Simulation summary

RuLa2I (P6_3/mmc, no. 194) by r2SCAN+rVV10 => net magnetic moment μ 0.00 μB/atom
Pt2GaAl2 (P-3m1) by DFT (r2SCAN) => net magnetic moment μ 0.00 μB/atom
ZnO2H2 (P2_12_12_1, no. 19) by r2SCAN+rVV10 => net magnetic moment μ 0.00 μB/atom
Cu2BeSnS4 (I-42m) by DFT (r2SCAN) => net magnetic moment μ 0.00 μB/atom
LaReH9 (P-6m2) by DFT (PBEsol) (remark: the magnetic order is undecided) => net magnetic moment μ 0.05 μB/atom
K4RbBH4 (Pmmn, no. 59) by DFT (PBEsol) => net magnetic moment μ 0.00 μB/atom
Rh3Ga2Pb (P6/mmm) by r2SCAN+rVV10 => net magnetic moment μ 0.00 μB/atom
Sn2Cs2S5 (P-43m, no. 215) by r2SCAN+rVV10 => net magnetic moment μ 0.00 μB/atom
Pt3SmB (P4mm, no. 99) by DFT (r2SCAN) (remark: 4f moments left out) => net magnetic moment μ 0.00 μB/atom
Cu3NbSe3S (R3m) by DFT (r2SCAN) => net magnetic moment μ 0.00 μB/atom
HTeO2Cl (P2_12_12_1, no. 19) by r2SCAN+D4 => net magnetic moment μ 0.00 μB/atom
CuBr (Fm-3m, no. 225) by DFT (PBEsol) => net magnetic moment μ 0.00 μB/atom
SnBeTh (I4_1md, no. 109) by DFT (r2SCAN) => net magnetic moment μ 0.00 μB/atom
GaKGe (P6_3/mmc, no. 194) by DFT (r2SCAN) => net magnetic moment μ 0.00 μB/atom
RbKTa2O6 (P4/mmm) by DFT (r2SCAN) => net magnetic moment μ 0.00 μB/atom
Cs2K8U5O20 (C2/m) by DFT (r2SCAN) => net magnetic moment μ 0.00 μB/atom